Computed values

r2SCAN run on InGaZnO4 quenched into the amorphous state at 270 K ps⁻¹, Zn atom (bonded to 4 O; 3.90 Å from the defect) at interstitial H (charge +1; as a hydroxyl; nearest metals Ga at 2.5 Å, Zn at 2.5 Å, Ga at 2.7 Å, Ga at 3.4 Å and In at 3.4 Å) (remark: such values missed their lab check; a learned potential made the glass) finished: electric quadrupole interaction constant C_Q(⁶⁷Zn) = -31.5 MHz, η (EFG) = 0.69